Computed values

SCAN predicts that As3 Ca3 Cu6 P1 Sb2 in P31m (remark: doubtful: it includes the strain energy of another functional's geometry) has a formation energy of -0.4 eV per atom.

LDA+SOC gives an Ag_Rh center in Pt1 Rh2 Sc1 in P4/mmm (25% Ag doping) a density of states within about 0.4 eV of the Fermi level of 0.835 states/eV per atom.

DFT (r2SCAN) gives a (11-20) surface slab of Ba5 Sr2 (approx. thickness: 10 Å, orientation: {110} (parent cubic basis), substitution: La for outermost Ba) a density of states within about 0.2 eV of the Fermi level of 1.423 states/eV per atom.

DFT (PBEsol) predicts that C4 Mo1 Ti2 Zr2 in Cm has a formation energy of -0.7 eV per atom.

r2SCAN+rVV10+SOC gives zinc-blende ZnO a computed widest gap near the Fermi level of 1.056 eV and a computed gap between filled and empty levels of 1.056 eV. Experimentally, it has a band gap of 3.27 eV (zinc blende).

DFT (LDA) predicts that a Hg_Zn center (site 1 of 3) in 6H-zinc sulfide (16.7% Hg doping) has a computed widest gap near the Fermi level of 0.744 eV and a computed gap between filled and empty levels of 0.744 eV. Measurements on undoped ZnS (6H, P63mc) find a band gap of 3.84 eV.

DFT (PBEsol) predicts that a Pt_Ru center (next to 6 Ru and 8 Ti) in Ru3 Sc1 Ti2 in P4/mmm (1 out of 12) has a density of states within about 0.4 eV of the Fermi level of 0.323 states/eV per atom.

vdW-DF3-opt1 gives the (001) surface of Ca2Pd2Au3 in C2/m (12.8 Å film) a density of states within about 0.2 eV of the Fermi level of 0.374 states/eV per atom.

OFR2 predicts that ordered In0.2Ga0.8P in I-4m2 has a hole mass (harmonic mean over directions) of 0.217 m_e.

DFT (r2SCAN) gives a V_Sc^{0} center (site 2 of 2) in As1 Sb3 Sc6 Se2 in C2/m (36-atom cell, μi = μi(pure element)) a formation energy of 2.3 eV.

vdW-DF gives Pb2SiGeO6 in Fm-3m a shear modulus (Hill average) of 93.46 GPa, a Young's modulus (Hill average) of 229.8 GPa, an energy of mixing from PbSiO3 and PbGeO3 in the Pm-3m structure of -4.704 meV/atom, a Poisson's ratio (Hill average) of 0.229, a longitudinal speed of sound in a polycrystal of 5.556 km/s and a transverse speed of sound in a polycrystal of 3.293 km/s.

MACE-MPA-0+D3(BJ) (machine-learned potential) gives Mg2TeCl2 in R-3m a bulk modulus of 18 GPa.